Computed values

We ran r2SCAN+rVV10 with independent particles and HSE06's gap, where absorption reaches 1 per μm on stannite Cu$_{2}$ZnSiTe$_{4}$ (remark: by direct transitions alone, 0.19 eV above the indirect gap) and found that its photon energy at which absorption reaches 1 per μm is 1.22 eV.
When Pb5Bi2Te8 in P-3m1 (gap: own, wavelength: 589, thickness: 500) is calculated with r2SCAN with independent particles and r2SCANh's gap, where absorption reaches 1 per μm, the photon energy at which absorption reaches 1 per μm is 1.40 eV.
We ran r2SCAN with independent particles and HSE06's gap, where absorption reaches 1 per μm on Ga2TeSe2 in I41md (remark: by direct transitions alone, 0.32 eV above the indirect gap) and found that its photon energy at which absorption reaches 1 per μm is 2.83 eV.
When Mg3Ru2O9 in P-1 is calculated with r2SCAN with independent particles and HSE06's gap, where absorption reaches 1 per μm, the photon energy at which absorption reaches 1 per μm is 1.71 eV.
When Zr3O3N2 in Cmcm is calculated with r2SCAN+rVV10 with independent particles and HSE06's gap, where absorption reaches 1 per μm, the photon energy at which absorption reaches 1 per μm is 4.53 eV.
When hexagonal La$_{5}$Si$_{3}$O$_{13}$ in P6$_{3}$/m, #176 (gap: own, wavelength: 589, thickness: 500) is calculated with r2SCAN with independent particles and r2SCAN0's gap, where absorption reaches 1 per μm (remark: by direct transitions alone, 0.40 eV above the indirect gap), the photon energy at which absorption reaches 1 per μm is 1.99 eV.
We ran r2SCAN with independent particles and HSE06's gap, where absorption reaches 1 per μm on ZnAlSbTe in R3m and found that its photon energy at which absorption reaches 1 per μm is 2.21 eV.
We ran r2SCAN+rVV10 with independent particles and HSE06's gap, where absorption reaches 1 per μm on icosahedral boron arsenide (B$_{6}$As) (remark: by direct transitions alone, 1.00 eV above the indirect gap) and found that its photon energy at which absorption reaches 1 per μm is 4.40 eV.